{"compound": "ScAlTa2O8", "space_group": "P1", "method": "HSE", "remark": "doubtful: it includes the strain energy of another functional's geometry", "energy of mixing from ScTaO4 and AlTaO4 in the P21 structure [meV/atom]": -9.026}